B2 TiNi (Pm-3m), at 9 GPa / r2SCAN meta-GGA (remark: without LO-TO splitting) / highest phonon wavenumber at q = 0 (without LO–TO splitting): 235 cm⁻¹
tetragonal Cu2Co3Ni3 (P-4m2, #115) / EAM (force field) (remark: without LO-TO splitting) / highest phonon wavenumber at q = 0 (without LO–TO splitting): 310 cm⁻¹
trigonal Ga4TeSe3 (P3m1, #156), -3% biaxial strain in the (0001) plane / PET-MAD-S 1.6+D3(BJ) (machine-learned potential) (remark: without LO-TO splitting) / highest phonon wavenumber at q = 0 (without LO–TO splitting): 315 cm⁻¹
rhombohedral PbPtCl6 (R-3m, #166) / SevenNet-l3i5 (machine-learned potential) (remark: doubtful: it relaxed to a cell whose proportions differ from the given one's by over 8%; without LO-TO splitting) / highest phonon wavenumber at q = 0 (without LO–TO splitting): 320 cm⁻¹
orthorhombic GaB5N4As2 (Amm2, #38) / GFN1-xTB (tight binding) (remark: without LO-TO splitting) / highest phonon wavenumber at q = 0 (without LO–TO splitting): 1392 cm⁻¹
hexagonal Sc3V3N8 (P-6, #174) / PET-OMat-S (machine-learned potential) (remark: without LO-TO splitting) / highest phonon wavenumber at q = 0 (without LO–TO splitting): 940 cm⁻¹
rhombohedral SrSc2PbO6 (R32, #155) / MACE-MPA-0 (machine-learned potential) (remark: without LO-TO splitting) / highest phonon wavenumber at q = 0 (without LO–TO splitting): 683 cm⁻¹
orthorhombic Pd4PbSi (Pmmn, #59) / MACE-MPA-0 (machine-learned potential) (remark: without LO-TO splitting) / highest phonon wavenumber at q = 0 (without LO–TO splitting): 364 cm⁻¹
monoclinic Fe9CoPtPd (Pm, #6) / EAM (force field) (remark: without LO-TO splitting) / highest phonon wavenumber at q = 0 (without LO–TO splitting): 315 cm⁻¹
Sb2SSeTe, sheet, +3% biaxial strain in its plane / PBE+D3(BJ) (remark: without LO-TO splitting) / highest phonon wavenumber at q = 0 (without LO–TO splitting): 225 cm⁻¹
anti-CdI2-type Ti2O, -4.5% biaxial strain in the (0001) plane, other dimensions held / PET-OMAD-S (machine-learned potential) (remark: without LO-TO splitting) / highest phonon wavenumber at q = 0 (without LO–TO splitting): 593 cm⁻¹
tetragonal PbSnSSe (P4/mmm, #123), +2% uniaxial strain along [110] / DFT (PBE) (remark: without LO-TO splitting) / highest phonon wavenumber at q = 0 (without LO–TO splitting): 103 cm⁻¹